First-principles data

According to HSE06, a Cl-for-C substitution complexed with a C antisite on the Si site (Cl_{C}–C_{Si}) in 4H-carborundum in P6_3mc, hexagonal (4H polytype, charge 0, spin 1/2, on the hexagonal site of C and the quasi-cubic site of Si, about Cs symmetry, nucleus: C with 4 Si at 1.83 to 1.91 Å, 1.83 Å from the atom with the most spin, mean of 2 alike) has a principal ¹³C hyperfine value (smallest in size) of 21.3 MHz, a principal ¹³C hyperfine value (middle in size) of 21.5 MHz, a principal ¹³C hyperfine value (largest in size) of 27.9 MHz and a core-polarization part of the isotropic ¹³C hyperfine coupling of -0.42 MHz. According to r2SCAN+rVV10, Hf_Zn substitutional defect at the 180° DW on (21-30) in wz-ZnO (an IDB* with a kink every 2½ cells, whose step moves those kinks, charge +2, one defect per 89 Å² of wall) (remark: not checked against measurements; uncorrected for its images' field, which can attract the wall) has a binding energy to the wall (positive if they attract) of 0.301 eV and a size of its energy difference between the two domains of 0.001 eV. According to rev-vdW-DF2//r2SCAN+rVV10, the etch step Br2(g) → Br (on a further H) + Br (on a further Si), with the surface's Si-Si and Si-H parted, which frees HBr, with the surface's Si-H formed (the first reaction of Br2 near the Si-Si back bond of (*Si)2SiBr2; once the site has reacted with 1 HBr) on Si(111), with one H on each top Si atom (1.15 nm² cell) (remark: r2SCAN+rVV10 missed its lab check on barriers; another bond may react more easily) has an activation barrier (from the adsorbed state) of 0.72 eV, a transition-state energy (relative to the separated reactants) of 0.30 eV, a reverse barrier of 0.40 eV and an overall barrier (largest rise from any state to a later one) of 0.72 eV. At the transition-state theory on PBEsol level, a single Pb atom adsorbed on Ti(0001) (remark: the same calculation in r2SCAN+rVV10 missed its lab check on barriers; the program warned about an electronic state; only a scale, as the barrier is under 3 kT) shows a rate per path of hopping in the easiest direction (25 °C) of 6.5e+10 s⁻¹, a rate per path of hopping in the easiest direction (100 °C) of 8.6e+10 s⁻¹, a rate per path of hopping in the easiest direction (250 °C) of 1.2e+11 s⁻¹ and a rate per path of hopping in the easiest direction (400 °C) of 1.4e+11 s⁻¹. At the TASK level, interstitial H near the SiO2/Al0.25Ga0.75N interfaces on both polar faces (0.0 Å into the amorphous SiO2 from interface 2, the N face, (000-1), of Al0.25Ga0.75N against SiO2, bonded to 1 O at charge +1, bonded to 1 N at charge -1) (remark: one site in one model; a metastable level in HSE06; the H stays a proton, with its electrons on the stack's own atoms; the same calculation in HSE06 missed its lab check) shows a transition level above valence band of Al0.25Ga0.75N (0/-1) of 2.98 eV. At the r2SCAN+rVV10 level, a C atom (in a molecule with no bond to the surface; bonded to H, 2 C and Hf; one of 10 alike) of intact adsorbed HfCp2Me2 on amorphous Al2O3 with 7.2 OH per nm² (coverage 0.90 per nm²) (remark: one small patch, and a learned potential made the glass; the surface is metastable, as it has a lower form) shows a bond length C-H of 1.08 Å, a shortest bond length C-C of 1.41 Å, a longest bond length C-C of 1.42 Å, a bond length C-Hf of 2.49 Å and a height above the adsorbate-free surface's top heavy atom of 0.7 Å. According to LAK on r2SCAN geometries, an In atom (bonded to 5 O; 3.43 Å from the defect) at an O vacancy (charge +2; the missing O was bonded to 2 In and 1 Zn; nearest metals Zn at 1.7 Å, In at 2.5 Å, In at 2.6 Å, In at 3.4 Å and In at 3.5 Å) in a-In–Ga–Zn–O with cation ratio In:Ga:Zn = 10:1:1 (remark: such values missed their lab check, which had only other elements; a learned potential made the glass) has a quadrupole coupling C_Q of ¹¹⁵In of 207 MHz. According to rev-vdW-DF2, SiH2I2 adsorbed on Si-terminated tetragonal MoSi2(112) precovered with 5.6 I per nm² (1.24 nm² cell) (remark: the surface itself rearranges; the search may have missed a lower arrangement of the layer) has a longest I-Si bond length within the adsorbate of 2.47 Å and a longest Si-H bond length within the adsorbate of 1.49 Å. At the r2SCAN with semicore states level, an O atom (bonded to 4 In at 2.13 to 2.37 Å) in amorphous In2O3 (defect-free, quenched sample 6) (remark: such values missed their lab check; a learned potential made the glass) shows a quadrupole coupling C_Q of ¹⁷O of -2.30 MHz. According to PBEsol on rescaled r2SCAN geometries, a free-standing 1.28 nm thick (0001) film of WC in P-6m2 (9 atomic layers, both faces W-terminated, with 6.8 Cl atoms/nm² adsorbed in an ordered layer on the top face) (remark: this method missed its lab check on elements' work functions) has a work function (mean of the top and bottom faces) of 4.26 eV. At the r2SCAN level, a Ge dangling bond with two Ge and one Si back-bond near the SiO2/Si0.25Ge0.75(001) interface, the Si0.25Ge0.75 relaxed (0.5 Å into the Si0.25Ge0.75 from interface 2, total charge -1, reaction: Ge-H + H in a bond of the channel → bare Ge + H2) (remark: one path at one site in one model; the bonds that change differ from those named; the same calculation in HSE06 missed its lab check) shows a forward barrier of 1.02 eV. At the r2SCAN+rVV10 + harmonic transition-state theory on rescaled rev-vdW-DF2 geometries and vibrations level, near-surface F diffusion into the Si-terminated NiSi2(111) slab (the most weakly bound atom of an adsorbed layer of 5.9 F atoms/nm² (3 per cell), with the others left on the surface, from its most stable site up to 2.58 Å deep to that 2.58 to 5.16 Å deep) (remark: not checked against measurements; a whole plane shifted sideways, so it may depend on the slab's size) shows a log10 of the rate constant in s⁻¹ (200 °C) of 0.2, a log10 of the rate constant in s⁻¹ (300 °C) of 2.4 and a log10 of the rate constant in s⁻¹ (400 °C) of 3.9.